crystal, space group, case, method, remark, result
trigonal Ga2PAs, "P3m1, No. 156", "+3% shear, axes [11-20] and [1-100]", DFT-PBEsol, -, mean NN distance 2.378 Å; minimum distance from Ga to its nearest neighbors 2.365 Å; longest Ga–neighbour distance in the first coordination sphere 2.454 Å
monoclinic Cr2HfTiN4, "P2/m, No. 10", "+3.6% shear, axes [100] and [010]", DFT-PBE, -, mean NN distance 2.097 Å; minimum distance from Hf to its nearest neighbors 2.170 Å; longest Hf–neighbour distance in the first coordination sphere 2.204 Å
GaAl3As3Sb, Cm, +4.5% shear strain between [001] and [010], DFT (LDA), -, mean NN distance 2.453 Å; minimum distance from As to its nearest neighbors 2.421 Å; longest As–neighbour distance in the first coordination sphere 2.496 Å
orthorhombic Si2CGe, "Pmn21, No. 31", "(001) in-plane biaxial strain of +1.5%, no out-of-plane cell relaxation", DFT-PBEsol, -, mean NN distance 2.034 Å; minimum distance from C to its nearest neighbors 1.929 Å; longest C–neighbour distance in the first coordination sphere 2.007 Å
WMoN2, P-3m1, +5.4% shear strain between [0001] and [11-20], DFT-PBEsol, -, mean NN distance 2.119 Å; minimum distance from N to its nearest neighbors 2.118 Å; longest N–neighbour distance in the first coordination sphere 2.226 Å
Ti2CrN3, Immm, +4.5% shear strain between [100] and [010], DFT-PBE, -, mean NN distance 2.080 Å; minimum distance from N to its nearest neighbors 2.070 Å; longest N–neighbour distance in the first coordination sphere 2.154 Å
NaInO2, R-3m, on the lattice of AgInO2, DFT-PBEsol, -, mean NN distance 2.089 Å; average of the 2 shortest interatomic distances from the Na site 2.060 Å
Ba2ZrSnO6, Pmmm, on the lattice of Ba2TiSnO6, DFT-PBE, -, mean NN distance 2.216 Å; average of the 5 shortest interatomic distances from the Zr site 2.060 Å
hexagonal TaNbC2, "P-6, No. 174", lattice parameters set to TaNbN2 values, DFT-PBEsol, -, mean NN distance 2.116 Å; average of the 5 shortest interatomic distances from the C site 2.132 Å
rhombohedral ZnSnO3, "R3m, No. 160", "(0001) in-plane biaxial strain of +2.4%, no out-of-plane cell relaxation", rev-vdW-DF2, -, mean NN distance 2.086 Å; minimum distance from O to its nearest neighbors 2.071 Å; longest O–neighbour distance in the first coordination sphere 2.307 Å
orthorhombic CdZn5O6, "Pmm2, No. 25", "(001) in-plane biaxial strain of +2.4%, no out-of-plane cell relaxation", DFT-PBE, -, mean NN distance 2.052 Å; minimum distance from Zn to its nearest neighbors 2.023 Å; longest Zn–neighbour distance in the first coordination sphere 2.053 Å
tetragonal Sr2PbTi3O9, "P4/mmm, No. 123", "(001) in-plane biaxial strain of +1%, no out-of-plane cell relaxation", DFT-r2SCAN, -, mean NN distance 2.130 Å; minimum distance from Ti to its nearest neighbors 1.953 Å; longest Ti–neighbour distance in the first coordination sphere 1.980 Å
trigonal In6PAs3Sb2, "P3m1, No. 156", "(0001) in-plane biaxial strain of +2.4%, no out-of-plane cell relaxation", DFT-PBE, -, mean NN distance 2.904 Å
trigonal ScGe2SbTe5, "P3m1, No. 156", "(0001) in-plane biaxial strain of +3%, no out-of-plane cell relaxation", rev-vdW-DF2, -, mean NN distance 2.975 Å; minimum distance from Ge to its nearest neighbors 2.960 Å; longest Ge–neighbour distance in the first coordination sphere 3.149 Å
trigonal GeIn2Sb2Te7, "P3m1, No. 156", lattice parameters set to GeBi2Sb2Te7 values, rev-vdW-DF2, -, mean NN distance 3.005 Å; average of the 6 shortest interatomic distances from the In site 3.058 Å
6H-ZnS, "P63mc, No. 186", "(0001) in-plane biaxial strain of +1.6%, no out-of-plane cell relaxation", DFT-PBEsol, -, mean NN distance 2.339 Å; minimum distance from Zn to its nearest neighbors 2.337 Å; longest Zn–neighbour distance in the first coordination sphere 2.349 Å
cubic Ir3O4, "Fd-3m, No. 227", lattice parameters set to Co3O4 values, DFT-PBE, -, mean NN distance 1.919 Å; mean first-shell distance ⟨R⟩ for the Ir site 1.930 Å
InSbTe2Se, -, isolated sheet, DFT-r2SCAN, -, mean NN distance 2.901 Å; thickness excluding van der Waals radii 6.992 Å; lattice parameter along the a axis 4.186 Å; average of the 6 shortest interatomic distances from the In site 2.925 Å
Ti2Si2S4TeSe3, -, "isolated sheet, lattice parameters set to Sn2Si2S4TeSe3 values", DFT-PBE, "doubtful: a control may not isolate what it is meant to, or may not be quite as described", mean NN distance 2.377 Å; thickness excluding van der Waals radii 3.325 Å; average of the 6 shortest interatomic distances from the Ti site 2.570 Å
orthorhombic Cd2SeS, "Pmn21, No. 31", "(001) in-plane biaxial strain of +1.5%, no out-of-plane cell relaxation", DFT-PBE, -, mean NN distance 2.622 Å; minimum distance from Se to its nearest neighbors 2.695 Å; longest Se–neighbour distance in the first coordination sphere 2.710 Å
trigonal Ti2NbS2Se4, "P3m1, No. 156", lattice parameters set to Ti2VS2Se4 values, rev-vdW-DF2, -, mean NN distance 2.503 Å; average of the 6 shortest interatomic distances from the Nb site 2.544 Å
orthorhombic Ga3AsSb2, "Imm2, No. 44", -, DFT-PBEsol, -, mean NN distance 2.529 Å; lattice parameter along the a axis 4.240 Å; unit-cell edge length b 12.67 Å; unit cell dimension c 5.949 Å; average of the 4 shortest interatomic distances from the Ga site 2.588 Å
NbS2, -, isolated sheet, DFT-PBEsol, -, mean NN distance 2.461 Å; thickness excluding van der Waals radii 3.082 Å; lattice parameter along the a axis 3.323 Å; average of the 6 shortest interatomic distances from the Nb site 2.461 Å
tetragonal Sn3SeTe2, "I4/mmm, No. 139", "+1.8% shear, axes [001] and [100]", DFT-PBEsol, -, mean NN distance 3.027 Å; minimum distance from Se to its nearest neighbors 2.959 Å; longest Se–neighbour distance in the first coordination sphere 3.094 Å